Calculated properties

DFT-HSE06 gives Mg2BiN (space group No. 63) a computed bandgap energy of 0.00 eV.
r²SCANh gives ScInO3 (space group No. 148) a computed bandgap energy of 4.80 eV.
DD-r²SCANH with spin-orbit coupling predicts that tellurium(IV) fluoride (space group No. 19) has a computed bandgap energy of 7.82 eV.
DFT-r2SCAN gives BaSi6N8 (space group No. 44) a computed bandgap energy of 3.77 eV.
r²SCAN+rVV10 gives MnTi3Se8 (space group No. 166) a computed bandgap energy of 0.00 eV.
DFT-r2SCAN gives Mn3FeGa2 (space group Cm) a computed bandgap energy of 0.00 eV.
GW (G0W0@r²SCAN) predicts that Rb2PtC2 (space group P-3m1) (start: r²SCAN) has a computed bandgap energy of 2.14 eV.
DFT-r2SCAN predicts that Ag5Au5Zn2 (space group No. 12) has a computed bandgap energy of 0.00 eV.
DFT-HSE06 predicts that BaCu2Te2 (space group No. 62) has a computed bandgap energy of 1.28 eV.
r²SCANh gives CuNbO3F (space group P-1) a computed bandgap energy of 3.30 eV.
r²SCAN+rVV10 gives BaGa2As2 (space group No. 14) a computed bandgap energy of 1.48 eV.
HSE06+D3 predicts that HgBeS2 (space group No. 122) has a computed bandgap energy of 2.65 eV.